According to r2SCAN+rVV10, a neutral Al vacancy (14-fold site) in Rh2NiAl3 [P4/mmm] (24-atom cell) has a density of states within about 0.4 eV of the Fermi level of 0.303 states/eV per atom.